Computed values

formula & symmetry & system & experiment & functional & remark & result \\
\hline
Y2Se3 & P-3m1 & +0.75% shear strain between [1-100] and [0001] & - & HISS & - & calculated minimum direct band gap 2.654 eV; harmonic mean of the directional hole effective masses 0.300 m_0; median photon energy of the optical transitions 5.600 eV \\
CoRu2Ni2 & I4mm & - & - & PET-OMat-S (machine-learned potential) & without LO-TO splitting & highest-frequency Γ mode without LO–TO splitting 247 1/cm \\
ZnNi5 & Cmmm & +3% [100] uniaxial strain, lateral dimensions fixed & - & hybrid DFT (HSE06) & - & near-Fermi-level density of states (DOS, window half-width ≈ 0.2 eV) 0.353 states/eV per atom; spin polarization around the Fermi energy -40.41 %; max. atomic spin moment ms 0.822 Bohr magnetons \\
HfSiGe2O8 & P-1 & 50% unlike-species pairs, P-1 ordering & - & DFT (r2SCAN) & - & electron band mass 0.37 m_0 \\
Nb3Ir2 & P4/mmm & - & - & LAK & - & near-Fermi-level density of states (DOS, window half-width ≈ 0.2 eV) 0.888 states/eV per atom \\
K2PbCd2Te4 & C2/m & uniaxial strain ε = -2% along [100] & - & DFT (PBEsol) & - & average volume per atom 33.8 Å³ per atom \\
LaB6 & Pm-3m & - & Young's modulus 400 GPa, C11 474 GPa (single crystal, 200 K, ultrasonic), C12 18.2 GPa (single crystal, 300 K, sound velocity), C44 90.1 GPa (single crystal, 300 K, sound velocity), Poisson's ratio 0.2 & PET-MAD-S 1.6 (machine-learned potential) & - & Hill-averaged shear modulus GH 91.13 GPa; aggregate Young's modulus Y (VRH) 220.4 GPa; single-crystal elastic constant C11 296.9 GPa; single-crystal elastic constant C12 40.97 GPa; single-crystal elastic constant C44 72.41 GPa; Poisson's ratio (Voigt–Reuss–Hill average) 0.209 \\
SrCd2F6 & C2/m & - & - & SevenNet-0 (machine-learned potential) & - & E_form -2.72 eV per atom \\